According to DFT-r2SCAN, sillenite Bi12SiO20 has a vibrational free energy F_vib at T = 50 K of 53 meV per atom, a vibrational free energy F_vib at T = 100 K of 49 meV per atom, a vibrational free energy F_vib at T = 200 K of 34 meV per atom, a vibrational free energy F_vib at T = 298 K of 9 meV per atom, a vibrational free energy F_vib at T = 600 K of -103 meV per atom and a vibrational free energy F_vib at T = 1000 K of -309 meV per atom.
According to r2SCAN+U and HSE06, CoSb2O6 (space group P-31m) has a max. polar LO freq. of 714 1/cm.
At the r2SCAN + SOC level, electron transport in Y4N2Te2Se (space group C2/m, #12) (remark: The undoped crystal's own electrons and holes change the coefficient by 10 μV/K or more up to 10¹⁸ per cm³ at 600 K and up to 10¹⁹ at 900 K, and the second set's often at heavier doping and lower temperature too. Those values hang on the gap, and on giving electrons and holes the same relaxation time. r2SCAN usually makes a gap too narrow. HSE06 gives these bands a gap of 1.05 eV) shows a thermopower S with 1e+18 carriers/cm³ at 300 K of -515 μV K⁻¹, a thermopower S with 1e+19 carriers/cm³ at 300 K of -322 μV K⁻¹, a thermopower S with 1e+20 carriers/cm³ at 300 K of -163 μV K⁻¹ and a thermopower S with 1e+21 carriers/cm³ at 300 K of -29 μV K⁻¹.
According to r2SCAN + SOC, p-type conduction in Sc2TiRh5B2 (space group P4/mbm, #127) (remark: The undoped crystal's own electrons and holes change the coefficient by 10 μV/K or more up to 10²¹ per cm³ at 300 K, up to 10²¹ at 600 K and up to 10²¹ at 900 K, and the second set's often at heavier doping and lower temperature too. Those values, of which some even have their sign reversed, hang on the overlap, and on giving electrons and holes the same relaxation time. r2SCAN can close a real gap) has a thermopower S with 1e+18 carriers/cm³ at 600 K of -9 μV K⁻¹, a thermopower S with 1e+19 carriers/cm³ at 600 K of -9 μV K⁻¹, a thermopower S with 1e+20 carriers/cm³ at 600 K of -9 μV K⁻¹ and a thermopower S with 1e+21 carriers/cm³ at 600 K of -8 μV K⁻¹.
At the DFT-r2SCAN level, Ag3PSe4 (space group P-43n, #218) shows a strongest infrared line wavenumber of 385 1/cm, an absolute infrared intensity of the most intense band of 848 km/mol, a sum of infrared (IR) band intensities of 1173 km/mol and a max. polar LO freq. of 397 1/cm.
At the r2SCAN + SOC level, p-type conduction in BiAsTe3 (space group P21/m, #11) (remark: The undoped crystal's own electrons and holes change the coefficient by 10 μV/K or more up to 10¹⁸ per cm³ at 300 K, up to 10²⁰ at 600 K and up to 10²⁰ at 900 K, and the second set's often at heavier doping and lower temperature too. Those values, of which some even have their sign reversed, hang on the gap, and on giving electrons and holes the same relaxation time. r2SCAN usually makes a gap too narrow. HSE06 gives these bands a gap of 0.40 eV) shows a thermopower S with 1e+18 carriers/cm³ at 900 K of -62 μV K⁻¹, a thermopower S with 1e+19 carriers/cm³ at 900 K of -40 μV K⁻¹, a thermopower S with 1e+20 carriers/cm³ at 900 K of 149 μV K⁻¹ and a thermopower S with 1e+21 carriers/cm³ at 900 K of 137 μV K⁻¹.
At the r2SCAN + SOC level, p-type conduction in CsLiSO3·2H2O (space group Cm, #8) shows a thermopower S with 1e+18 carriers/cm³ at 900 K of 806 μV K⁻¹, a thermopower S with 1e+19 carriers/cm³ at 900 K of 607 μV K⁻¹, a thermopower S with 1e+20 carriers/cm³ at 900 K of 408 μV K⁻¹ and a thermopower S with 1e+21 carriers/cm³ at 900 K of 206 μV K⁻¹.
At the DFT-r2SCAN level, AgMgCr4Se8 (space group F-43m, #216) (remark: without LO-TO splitting) shows a highest-frequency Γ mode without LO–TO splitting of 287 1/cm.
At the DFT-r2SCAN level, Ca2HfTiO6 (space group P21/c, #14) (T/K = 300) shows a grain-interior phonon thermal conductivity parallel to a at 100 nm grain size of 3.2 W m⁻¹ K⁻¹, a κL ∥ b (within one 100 nm grain) of 3.1 W m⁻¹ K⁻¹ and a c-axis κph within one 100 nm crystallite of 3.1 W m⁻¹ K⁻¹.
According to DFT-r2SCAN, K2Mg(CO3)2 (space group R-3m, #166) has a 1D u_rms(K) at 298 K of 0.115 angstrom, a 1D u_rms(Mg) at 298 K of 0.093 angstrom, a 1D u_rms(C) at 298 K of 0.089 angstrom and a 1D u_rms(O) at 298 K of 0.114 angstrom.
According to HSE06 + SOC, electron transport in TlSe-type In0.5Ga0.5Se has a thermopower S with 1e+18 carriers/cm³ at 300 K of -55 μV K⁻¹, a thermopower S with 1e+19 carriers/cm³ at 300 K of -156 μV K⁻¹ and a thermopower S with 1e+20 carriers/cm³ at 300 K of -53 μV K⁻¹.
According to r2SCAN+U, PdVF6 (space group P-1, #2) has a V–F nearest-neighbor distance of 1.83 angstrom and a Pd–F nearest-neighbor distance of 2.16 angstrom.
According to DFT-r2SCAN, AgBi(SeO4)2 (space group I-4, #82) (remark: without LO-TO splitting) has a highest-frequency Γ mode without LO–TO splitting of 804 1/cm.
According to r2SCAN+rVV10, BTe (space group R-3m, #166) (T/K = 600) has an upper cut-off frequency enclosing 50% of the integrated spectral thermal conductivity κ(ω) for 100 nm grains of 103 1/cm and an upper cut-off frequency enclosing 90% of the integrated spectral thermal conductivity κ(ω) for 100 nm grains of 154 1/cm.
According to r2SCAN+rVV10, KNdSiS4 (space group P21, #4) (remark: 4f levels left out) has a calculated band gap of the nonpolar reference structure of 2.81 eV.
At the r2SCAN+U level, V3O5 (space group P-1, #2) shows a gravimetric heat capacity at constant volume (298 K) of 0.634 J/g·K.